| Crystal | Case | Functional | Remark | Stable charge across the gap of amorphous In3GaZn2O8 [e] |
|---|---|---|---|---|
| an O vacancy with added 2 H near the interface of amorphous HfO2 on amorphous In3GaZn2O8 | 0.5 Å into the amorphous In3GaZn2O8 from interface 2 | r²SCAN | one site in one model; shallow levels aren't counted; the passivant doesn't stay bonded at the defect; the defect moves or rebonds away from this site; its depth differs with its charge | 4 |